Task: estimate the DFT-LDA result for I on the Br site (I_{Br}) in AuSe6Br2 (P-1, no. 2) (1 in 6) (remark: doubtful: the average over energy may be far from the value at the Fermi level itself, and can even change the other way).
Answer: density of states N(E) averaged over approximately EF ± 0.4 eV 0.323 states/eV per atom

Task: estimate the HSE12s result for the TaAu5 (10-10) surface (P-62m, no. 189) (12.8 Å film) (remark: doubtful: it includes the strain energy of another functional's geometry).
Answer: E_surf 1.40 J/m²

Task: estimate the HSE06 hybrid DFT result for VRu2Zn (Fm-3m, no. 225).
Answer: density of states N(E) averaged over approximately EF ± 0.2 eV 0.637 states/eV per atom and ⟨vF⟩ 4.413 10⁵ m/s

Q: What does r2SCAN meta-GGA give for a neutral C vacancy (site 2 of 2) in Si2CGe (Cmm2) (32-atom cell)?
A: The avg. 1NN radial relaxation around the defect (+ outward, − inward) is 0.110 Å and the greatest distance moved by any host atom is 0.604 Å.

Q: What does r2SCAN meta-GGA give for Ca2Ir2InSn3 (Cm, no. 8)?
A: The density of states N(E) averaged over approximately EF ± 0.2 eV is 0.368 states/eV per atom.

Task: estimate the r2SCAN meta-GGA result for the neutral C interstitial (C_{i}) in FeNi14Si (P4/mmm, no. 123) (32-atom cell).
Answer: greatest distance moved by any host atom 0.100 Å

Q: What does GAM give for Sn on the Ga site (Sn_{Ga}) in L21 Co2MnGa (1 in 8)?
A: The density of states N(E) averaged over approximately EF ± 0.4 eV is 0.865 states/eV per atom, the spin polarization near EF is -19.81 %, the M_tot per cell is 39.49 μ_B and the maximum local spin moment is 3.183 μ_B.

Task: estimate the r2SCAN+D4 result for the Au5Ag4 (100) surface (I4/mmm, no. 139) (4.3 Å film) (remark: doubtful).
Answer: work function φ 4.87 eV

Q: What does HSE06 hybrid DFT give for P substituting for Sb (site 2 of 3) in In2Al3Sb5 (I-4m2) (1 in 15)?
A: The calculated width of the largest electronic gap close to EF is 1.367 eV and the calculated energy gap between occupied and unoccupied states is 1.367 eV.

Q: What does HSE06 hybrid DFT give for Cr5Te4Se4 (C2/m)?
A: The density of states N(E) averaged over approximately EF ± 0.4 eV is 0.246 states/eV per atom, the spin polarization near EF is 39.44 % and the maximum local spin moment is 3.325 μ_B.

Task: estimate the rVV10 result for As on the Se site (As_{Se}) in NaAg2TlSe2 (P-3m1, no. 164) (1 in 18) (remark: doubtful: it includes the strain energy of another functional's geometry).
Answer: substitution energy 1.26 eV

Task: estimate the HSE06 hybrid DFT result for the neutral Y vacancy (V_{Y}) in YRuIrSi2 (I-4m2, no. 119) (25-atom cell).
Answer: density of states N(E) averaged over approximately EF ± 0.4 eV 0.307 states/eV per atom